DFT results

- malayaite (CaSnSiO5), aluminum incorporated on the tin sublattice (AlSn), 1/4 substitution: PBE total magnetization of the cell 1 Bohr magnetons, maximum atom-resolved spin moment 0.230 Bohr magnetons
- trirutile CoTa2O6, neutral oxygen vacancy (VO) (site 1 of 2), 36-atom simulation cell: PBEsol total magnetization of the cell 10 Bohr magnetons, maximum atom-resolved spin moment 2.377 Bohr magnetons
- BC8 C, gallium at a substitutional site (GaC), 1/32 substitution: SCAN total magnetization of the cell 1 Bohr magnetons, maximum atom-resolved spin moment 0.229 Bohr magnetons
- monoclinic VNbO4 in P21/c, neutral niobium vacancy (Vac_Nb), 36-atom simulation cell: HSE06 total magnetization of the cell 7 Bohr magnetons, maximum atom-resolved spin moment 1.341 Bohr magnetons
- cubic SrCl2, selenium incorporated on the chlorine sublattice (SeCl), with 6.25% selenium: r2SCAN total magnetization of the cell 0.998 Bohr magnetons, maximum atom-resolved spin moment 0.453 Bohr magnetons
- rhombohedral Al4P3As in R3m, tellurium incorporated on the phosphorus sublattice (TeP) (site 4 of 6), with 5.56% tellurium: PBEsol (remark: doubtful: the moment doesn't fit the electron count, so bands are partly filled on this k-mesh) total magnetization of the cell 0.556 Bohr magnetons, maximum atom-resolved spin moment 0.009 Bohr magnetons
- rhombohedral perovskite LaCrO3, gallium incorporated on the chromium sublattice (GaCr), 1/8 substitution: LDA total magnetization of the cell 3 Bohr magnetons, maximum atom-resolved spin moment 2.748 Bohr magnetons
- m-HfO2, bismuth incorporated on the hafnium sublattice (BiHf), 1/8 substitution: RPBE total magnetization of the cell 0.995 Bohr magnetons, maximum atom-resolved spin moment 0.168 Bohr magnetons
- Pd3P2S8 in P-3m1, Sn substituting for P, 1 in 4: PBE+D3(BJ) (remark: doubtful) total magnetization of the cell 0.209 Bohr magnetons, maximum atom-resolved spin moment 0.037 Bohr magnetons
- rhombohedral ScGa2AlO6 in R3, neutral aluminum vacancy (VAl), 40-atom simulation cell: PBE total magnetization of the cell 3 Bohr magnetons, maximum atom-resolved spin moment 0.271 Bohr magnetons
- rhombohedral CaCl2 in R-3m, sulfur incorporated on the chlorine sublattice (SCl), 1/32 substitution: PBE+D3(BJ) total magnetization of the cell 1 Bohr magnetons, maximum atom-resolved spin moment 0.623 Bohr magnetons
- monoclinic SnC3O8 in C2, gallium incorporated on the carbon sublattice (GaC) (site 1 of 2), 1/6 substitution: revTPSS total magnetization of the cell 1 Bohr magnetons, maximum atom-resolved spin moment 0.305 Bohr magnetons
- hexagonal WMoS2Te2 in P-6m2, neutral hydrogen interstitial (H_i), 24-atom simulation cell: rev-vdW-DF2 (remark: doubtful) total magnetization of the cell 0.001 Bohr magnetons, maximum atom-resolved spin moment 0.000 Bohr magnetons
- K2NaAlF6 in Fm-3m, Zn substituting for Na, 1 in 4: r2SCAN total magnetization of the cell 0.999 Bohr magnetons, maximum atom-resolved spin moment 0.442 Bohr magnetons
- Ga4Te3S in P3m1, Pb substituting for Ga (site 1 of 4), under -2% of biaxial strain in the (0001) plane, 1 in 16: PBE (remark: doubtful) total magnetization of the cell 0.306 Bohr magnetons, maximum atom-resolved spin moment 0.026 Bohr magnetons
- hexagonal CsCaBr3 in P63/mmc, neutral bromine vacancy (VBr), 30-atom simulation cell: SCAN total magnetization of the cell 1 Bohr magnetons, maximum atom-resolved spin moment 0.068 Bohr magnetons
- W2SSe3 in P3m1, Fe substituting for W (next to 6 Se), 12.5% Fe: WC total magnetization of the cell 2 Bohr magnetons, maximum atom-resolved spin moment 1.860 Bohr magnetons
- trigonal W4SSe7 in P3m1, indium incorporated on the tungsten sublattice (InW) (site 1 of 4), 1/12 substitution: LDA (remark: doubtful) total magnetization of the cell 0.042 Bohr magnetons, maximum atom-resolved spin moment 0.007 Bohr magnetons
- triclinic Cd3SSeTe in P1, arsenic incorporated on the tellurium sublattice (AsTe) (site 1 of 2), 1/4 substitution: PBE (remark: doubtful: the moment doesn't fit the electron count, so bands are partly filled on this k-mesh) total magnetization of the cell 0.556 Bohr magnetons, maximum atom-resolved spin moment 0.129 Bohr magnetons
- monoclinic Ga2Al2GeO8 in Cm, neutral aluminum vacancy (VAl) (4-fold site), 26-atom simulation cell: PBE total magnetization of the cell 3 Bohr magnetons, maximum atom-resolved spin moment 0.504 Bohr magnetons
- GeSi5N8 in Pm, neutral Si vacancy (site 5 of 5), 28-atom cell: PBEsol (remark: doubtful: the moment doesn't fit the electron count, so bands are partly filled on this k-mesh) total magnetization of the cell 2.898 Bohr magnetons, maximum atom-resolved spin moment 0.630 Bohr magnetons
- orthorhombic InAlAs2 in Ima2, neutral antisite aluminum on the arsenic sublattice (AlAs) (next to 1 Al and 3 In), 32-atom simulation cell: PBEsol (remark: doubtful) total magnetization of the cell 0.004 Bohr magnetons
- alpha-TiNBr in Pmmn, sulfur incorporated on the bromine sublattice (SBr), with 12.5% sulfur: LDA (remark: doubtful: the moment doesn't fit the electron count, so bands are partly filled on this k-mesh) total magnetization of the cell 0.555 Bohr magnetons, maximum atom-resolved spin moment 0.336 Bohr magnetons
- tetragonal SnF2, indium incorporated on the tin sublattice (InSn), with 25% indium: PBEsol total magnetization of the cell 1 Bohr magnetons, maximum atom-resolved spin moment 0.426 Bohr magnetons
- Sc2GaAlO6 in R3, Si substituting for Ga, 1 in 4: PBEsol total magnetization of the cell 0.930 Bohr magnetons, maximum atom-resolved spin moment 0.069 Bohr magnetons
- tetragonal CsKF2 in P4/mmm, neutral potassium vacancy (VK), 32-atom simulation cell: PBEsol total magnetization of the cell 1 Bohr magnetons, maximum atom-resolved spin moment 0.077 Bohr magnetons
- monoclinic MgMnO2 in C2/m, iron incorporated on the manganese sublattice (FeMn), 1/8 substitution: r2SCAN total magnetization of the cell 1 Bohr magnetons, maximum atom-resolved spin moment 4.481 Bohr magnetons
- orthorhombic ZrTi3O8 in C222, neutral titanium vacancy (VTi) (site 2 of 2), 36-atom simulation cell: r2SCAN (remark: doubtful) total magnetization of the cell 4 Bohr magnetons
- cubic SiGe3C4 in P-43m, bismuth incorporated on the silicon sublattice (BiSi), 1/4 substitution: optB88-vdW (remark: doubtful: the moment doesn't fit the electron count, so bands are partly filled on this k-mesh) total magnetization of the cell 0.775 Bohr magnetons, maximum atom-resolved spin moment 0.090 Bohr magnetons
- trigonal Mg2VBr6 in P-31m, cadmium incorporated on the magnesium sublattice (Cd_Mg), 1/6 substitution: BLYP total magnetization of the cell 9 Bohr magnetons, maximum atom-resolved spin moment 2.683 Bohr magnetons
- hexagonal AlS in P63mc, iodine incorporated on the sulfur sublattice (IS) (site 1 of 4), 1/24 substitution: r2SCAN+rVV10 (remark: doubtful) total magnetization of the cell 0.375 Bohr magnetons, maximum atom-resolved spin moment 0.018 Bohr magnetons
- Al5PAs4 in R3m, neutral As-on-Al antisite (site 2 of 5), 40-atom cell: PBEsol (remark: doubtful) total magnetization of the cell 0.189 Bohr magnetons, maximum atom-resolved spin moment 0.018 Bohr magnetons